Calculated properties

oxygen interstitial (O_i) in a-InGaZnO4 quenched at a rate of 3 K/ps (at a site where it rests at charge 0 as a peroxide ion, with O bonded to Zn at 2.08 Å, Ga at 2.20 Å, Zn at 2.21 Å, and O bonded to Ga at 1.93 Å, In at 2.20 Å) was studied in HSE06 (relaxed in HSE06) (remark: a learned potential made the glass; not checked against measurements, and a related check on crystals missed; the RPA puts such levels lower in energy; one site in one model), where its (0/-2) transition level below the conduction band equals 0.75 eV.